H loss from adsorbed cyclo[C(CH3)CH2CH2CH2CH2] to give adsorbed cyclo[C(CH3)CH2CH2CH2CH] and adsorbed H on Sc/Si-terminated ScSi(010) (axes ordered c < a < b) by harmonic transition-state theory on optB88-vdW//rev-vdW-DF2 (remark: the same calculation in rev-vdW-DF2 missed its lab check on barriers) → log10 of the forward rate constant in s⁻¹ (200 °C) 6.5, log10 of the forward rate constant in s⁻¹ (300 °C) 7.7, log10 of the forward rate constant in s⁻¹ (400 °C) 8.5, log10 of the backward rate constant in s⁻¹ (300 °C, per site at unit coverages) 7.2
AlNb3 (Pm-3n), free-standing wire, 0.58 nm across and running along [110],, 11 atoms per unit cell, composition Al3Nb8 by DFT-r2SCAN (remark: this method missed its lab check on elements' work functions; partly reconstructed from the ideal cut; magnetic here, unlike the bulk, perhaps spuriously; counted from a Fermi level inside its gap) → work function 3.60 eV
Si(100)-(2×1), with one F on each dimer atom, etch step (*Si)2(*SiF)SiF + F(g) → (*Si)2SiF2 + *SiF• (F• breaking the Si-Si dimer bond; biaxially strained by -2%), 1.14 nm² cell by r²SCAN+rVV10 (remark: its k-points omit Γ, so the gap may be too wide) → highest occupied level of the slab (before the step, relative to vacuum) -6.60 eV, lowest unoccupied level of the slab (before the step, relative to vacuum) -5.20 eV
Ge(001)-2x1:Cl, reaction SiH2Cl2(g) + Cl* → H* + SiHCl3(g) (exchange with a surface group; the two bonds swap partners) at a surface Ge atom, surface supercell of 2.56 nm² by ωB97M-V//r²SCAN+rVV10 with a CCSD(T) cluster correction (remark: not checked against measurements) → activation barrier (from the adsorbed state) 1.50 eV, transition-state energy (relative to the separated reactants) 1.22 eV, reverse barrier (from the adsorbed products) 1.84 eV, overall barrier (largest rise from any state to a later one, desorption included) 1.50 eV
gas-phase dissociative ionization e⁻ + GaMe2(hmds) → GaMe2⁺ + hmds + 2 e⁻, hmds: bis(trimethylsilyl)amido by PBE0-D3(BJ)//ωB97X-D3(BJ) (remark: not checked against measurements) → thermochemical threshold energy at 0 K 9.91 eV
gaseous RuFCl, name: chlorofluororuthenium by G0W0@ωB97X-D3(BJ)//ωB97X-D3(BJ) (remark: not checked against measurements) → binding energy of occupied level 13 (counted from the highest, with levels of like energy grouped) 24.7 eV, binding energy of occupied level 14 (counted from the highest, with levels of like energy grouped) 35.1 eV
wurtzite BeO, B_Be, charge state -3 by DFT-r2SCAN (remark: such values missed their lab check) → initial-state O 1s binding-energy shift from the perfect crystal (one atom 4.4 Å from the defect's centre) -2.71 eV, initial-state O 1s binding-energy shift from the perfect crystal (one atom 5.0 Å from the defect's centre) -2.50 eV
monoclinic ZrO2 (P21/c), Ga on Zr's site next to a vacancy of O, charge +2, spin 1/2, on the O site with 3 Zr at a mean 2.09 Å, about C1 symmetry, nucleus: Zr with 6 O at 2.02 to 2.20 Å, 2.18 Å from the atom with the most spin by DFT-HSE06 (remark: the isotropic part is numerically unsure by about 3 MHz; the isotropic part lacks core polarization) → isotropic ⁹¹Zr hyperfine coupling a 13.6 MHz
one Ti atom on defect-free freestanding single-layer 1H-MoSe2 by RPBE on r²SCAN+rVV10 geometries (remark: not checked against measurements; the saddle is unconfirmed; a trap on the path costs more to leave; the highest hop lies on one face, not in the crossing; assumes that the spin changes freely) → barrier to pass through the sheet from where it lands 0.28 eV
amorphous InGaZnO4 with 6.9 OH per nm², Cl atom (in Cl2Si; bonded to Si; one of 2 alike) of the adsorbed product of the step O-H* + O-SiCl3* → (O)2SiCl2* + HCl (earlier: SiCl4 binds at O-H and loses Cl as HCl), coverage 0.86 per nm² by r²SCAN ΔSCF on r²SCAN+rVV10 geometries (remark: its lab check passed, but had no case like this; one small patch, and a learned potential made the glass; the surface is metastable, as it has a lower form; the product may have lower forms) → core-level Cl 2p3/2 binding energy (from the vacuum level of the adsorbate-free surface, calibrated to one measured line) 204.84 eV
polar o-phase HfO2 (Pca21, No. 29) with S at an anion-site fraction of 1.56%, polarization flipped uniformly in a stress-free Hf32O63S cell, Pbcm route with oxygen moving to the other side of the cation planes by DFT-r2SCAN (remark: the same calculation in r2SCAN+rVV10 missed its lab check; real films switch at far lower fields) → intrinsic coercive field from the path's steepest slope (forward) 16.9 MV/cm, intrinsic coercive field from the path's steepest slope (backward) 16.9 MV/cm
B1 PbSe, C_i by DFT-HSE06 (remark: a lower state may be missing; spin-orbit coupling matters here, and is left out; a charge may not be stable; this method missed its lab check) → transition level above valence band (+4/+2) 0.10 eV, transition level below conduction band (+4/+2) 0.62 eV, transition level above valence band (+2/0) 0.21 eV, transition level below conduction band (+2/0) 0.51 eV, transition level above valence band (0/-2) 0.52 eV, transition level below conduction band (0/-2) 0.20 eV
amorphous oxide with a metal composition of In:Ga:Zn = 1:4:1, O atom (neighbours Ga at 1.83 Å (which has 4 O), Ga at 1.92 Å (5 O), Ga at 1.94 Å (5 O)), pristine structure from quench run 3, 1 eV line broadening, absolute energy scale set by the measured peak of ZnO by r²SCAN with half a core hole (remark: not checked against measurements; a learned potential made the glass) → peak cross-section of the O K-edge absorption (1st of 4 peaks) 1.26 Mb, peak cross-section of the O K-edge absorption (2nd of 4 peaks) 0.99 Mb, peak cross-section of the O K-edge absorption (3rd of 4 peaks) 0.70 Mb, peak cross-section of the O K-edge absorption (4th of 4 peaks) 0.66 Mb
the reaction Si2H6* → 2 SiH3* on Si-terminated IrSi(011) (axes b < a < c) precovered with 7.6 Si per nm², 1.57 nm² cell by rev-vdW-DF2 (remark: this method missed its lab check on clean surfaces' barriers; it binds differently on the clean surface; the clean surface's value is doubtful) → energy of the transition state less that on the clean surface, both relative to the gas 0.11 eV
V–O bond cleavage in VO(OH)2-OVO(OH)2 (a cluster model of V2O5) by H3PO4 in aqueous solution, with 3 extra explicit water molecules and 1 M etchant, route where the new group first attaches to the metal by ωB97M-V/SMD//B3LYP-D4 (remark: this method missed its lab check; includes the metal's uptake of water; the metal may hold too few waters; forms with a further bridge, which can be much lower, were left out) → Gibbs energy of the second intermediate relative to the separated reactants (with the bond whole and a new group other than water on the metal, 25 °C) 31.4 kJ/mol
CH3CH2I* → CH3CHI* + H* on Mo(110) already carrying 10.7 × 10¹⁴ O adatoms/cm², A = 1.12 nm² by RPBE//rev-vdW-DF2 (remark: the layer has a lower arrangement that the search missed; the layer rearranges into a higher form than its reference, and a lower one may exist; any barrier to entering the layer is left out; further bonds break past the saddle) → energy of the transition state relative to the gas-phase reactant 1.31 eV
a Si vacancy near the interface of SiO2 on Si0.75Ge0.25(110) strained to Si, 2.9 Å into the Si0.75Ge0.25 from interface 1, at a site bonded to 2 Ge + 2 Si by DFT-HSE06 (remark: one site in one model; a metastable level; includes a wider rearrangement of the stack; the carrier is trapped on other atoms nearby; its rebonding leaves an atom further out short of a bond; not converged with the cell's size; this method missed its lab check; includes rebonding) → vertical level above valence band of Si0.75Ge0.25 (charge -1 to 0) 0.45 eV, relaxation energy after the vertical transition (charge -1 to 0) 0.34 eV, mass-weighted displacement ΔQ between the charge states (0/-1) 18.8 amu^½ Å
4H-SiC (P63mc), Sc on Si's site next to a vacancy of Si, on the hexagonal site of Si and the quasi-cubic site of Si, net spin 3 μB at charge -2 and 2 μB at charge -3 by DD-r²SCAN (remark: the same atoms are lower as another defect; the spin is unsure; the pair isn't bound at some charges; such values missed their lab check) → vertical emission energy if radiative (electron capture at charge -2) 0.28 eV, vertical photoionization energy (electron release from charge -3) 1.06 eV, vertical emission energy if radiative (hole capture at charge -3) 2.44 eV, vertical photoionization energy (hole release from charge -2) 3.22 eV
RhH(CO)3 + N2O → RhH(O)(CO)3 + N2 (O transfer, gas phase) by PBE0-D3(BJ)//ωB97X-D3(BJ) (remark: the same calculation in ωB97M-V missed its lab check on activation energies; part of the path wasn't followed, so the barrier may be higher; a far lower saddle may exist) → activation enthalpy at 298 K (from separated reactants, singlet path) 213.7 kJ/mol
solid Fe(C8H10O4)(CO)3 (C8H10O4 has SMILES C=C(C(=C)C(=O)OC)C(=O)OC), molecular crystal, space group P21/c, 4 formula units per primitive cell by rev-vdW-DF2 (remark: this method missed its lab check on differences between like compounds; this functional's sublimation energies depend on the pseudopotentials) → static sublimation energy (no vibrations) 113.8 kJ/mol, sublimation enthalpy at 298 K 107.6 kJ/mol, energy to separate the crystal into unrelaxed molecules 119.0 kJ/mol, energy change of a free molecule on relaxing from its shape in the crystal -5.2 kJ/mol
single chromium adatom at an A-type step, with its square microfacet, on Ag(111) by transition-state theory on r²SCAN+rVV10 (remark: this method missed its lab check on barriers; the prefactor is assumed, and may be tenfold off) → rate per path of descending the step by exchange (25 °C) 4.1e+06 s⁻¹, rate per path of descending the step by exchange (100 °C) 5.4e+07 s⁻¹, rate per path of descending the step by exchange (250 °C) 1e+09 s⁻¹, rate per path of descending the step by exchange (400 °C) 5.3e+09 s⁻¹
Nb3B4 (Immm) by PBEsol + Boltzmann transport (remark: the same calculation in r2SCAN missed its lab check) → phonon-limited resistivity at 295 K (along a) 7.24 μΩ cm, phonon-limited resistivity at 295 K (along b) 9.35 μΩ cm, phonon-limited resistivity at 295 K (along c) 10.3 μΩ cm, phonon-limited resistivity at 295 K (averaged over directions) 8.76 μΩ cm
single V atom adsorbed on Au(100) by r²SCAN+rVV10 (remark: this method missed its lab check on metal adatoms) → adsorption energy from the free atom (negative if bound) -3.793 eV
monoclinic HfO2 (P21/c), Ti_Hf–F_O, charge +1, on the O site with 3 Hf at 2.04 to 2.14 Å, atom: Ti with 6 O at 1.89 to 2.27 Å and 1 F at 2.14 Å, part of the defect by DFT-r2SCAN → Bader charge of Ti (ground state) 2.32 e
cubic Y2O3 (Ia-3), Ge on Y's site next to Si on Y's site, charge -2, on the Y site with 6 O at 2.25 to 2.33 Å, atom: Ge with 2 O at 1.95 to 1.97 Å and 1 Si at 2.58 Å, part of the defect by DFT-r2SCAN → Bader charge of Ge (ground state) 0.88 e
reaction Pt(CH3)(cod)* → Pt(cod)* + CH3* on Pt(111), cod: 1,5-cyclooctadiene by r²SCAN+rVV10//rev-vdW-DF2 (remark: the same calculation in rev-vdW-DF2 missed its lab check) → activation barrier from the adsorbed reactant 0.50 eV
reaction Cu(P(CH3)3)Cp(g) + 1/2 O2(g) + NH3(g) → Cu(s) + CpH(g) + P(CH3)3(g) + 1/2 N2(g) + H2O(g) by optB88-vdW//rev-vdW-DF2 (remark: this method missed its lab check, putting depositions too far uphill) → electronic reaction energy -1.99 eV, reaction free energy with each gas at 1 bar (200 °C) -2.71 eV, reaction free energy with each gas at 1 bar (300 °C) -2.84 eV, reaction free energy with each gas at 1 bar (400 °C) -2.96 eV
first intermediate in the aqueous cleavage of the In-O bond of In(OH)2(H2O)-OSi(OH)3 (a cluster model of a silicate of In) by HF with H3O⁺, 3 further explicit waters, etchant at 1 mol/L, its parts already together, a path on which the metal first binds the new group; at this point: with the bond whole and a new group other than water on the metal by ωB97M-V/SMD//B3LYP-D4 → In-O Wiberg bond order (bond to the leaving group) 0.41, intrinsic atomic orbital charge on the central In 1.65 e, intrinsic atomic orbital charge on the leaving O -1.04 e, In-F Wiberg bond order (new bond) 0.46
MgO, C_O, N↑ − N↓ equivalent to 1 μB at q = +3 and 2 μB at q = +2, higher-lying local minimum at q = +2 by DFT-HSE06 (remark: it has rearranged away from the named sites; one charge is never the lowest (negative U); a lower electronic state was found; such energies were too low in their lab check) → vertical emission energy if radiative (electron capture at charge +3) 0.97 eV, vertical photoionization energy (electron release from charge +2) 4.06 eV, vertical emission energy if radiative (hole capture at charge +2) 2.48 eV, vertical photoionization energy (hole release from charge +3) 5.57 eV
Nb2O5 in the amorphous state, reaction Nb-O + HCl → Nb-Cl + H-O of one molecule with one Nb-O bond, for one 2.09 Å Nb–O bond chosen for its low-energy transition state, attacked Nb coordinated by 5 O, leaving O by 2 Nb, Nb–O–Nb angle 127° by r²SCAN+rVV10 (remark: this method missed its lab check on reaction energies; a learned potential made the glass; other bonds change too; the search is unsure in glasses with a metal; the molecule falls apart with no barrier; the attacked bond doesn't fully break) → reaction energy (from the free gas and the empty glass, negative if favourable) -1.20 eV
wz-ZnO(10-10) (bare, then O exchanged for 2 Cl, 4.5/nm²), recoil ejection of ZnCl from the surface, kick along the outward surface normal applied to ZnCl as a unit, bridging ligands included, 1 Zn-O, 2 Zn-Cl and 1 Cl-Zn surface bonds, Zn 1.23 Å beneath the topmost atom, 1.34 nm² supercell, T = 0 K by r²SCAN+rVV10 on r²SCAN geometries (remark: not checked against measurements) → frozen-atom removal energy (to take neutral ZnCl far away with every atom frozen) 6.63 eV
InP, Ta_i, at the global minimum of its migration energy profile by DFT-r2SCAN (remark: this method missed its lab check) → lowest principal value of the elastic dipole (positive if it expands the crystal) (charge +4, Fermi level at the valence band top) 14.2 eV, middle principal value of the elastic dipole (positive if it expands the crystal) (charge +4, Fermi level at the valence band top) 14.6 eV, highest principal value of the elastic dipole (positive if it expands the crystal) (charge +4, Fermi level at the valence band top) 15.9 eV